{"formula": "V_O near the interface of an amorphous Al₂O₃ layer on bixbyite In₂O₃(001)", "case": "site in the amorphous Al₂O₃ film, 3.1 Å off interface 2, CN = 3 (Al)", "xc": "HISS", "remark": "one site in one model; shallow levels aren't counted; a lower structure may be missing", "stable charge across the gap of bixbyite In2O3 [e]": 2}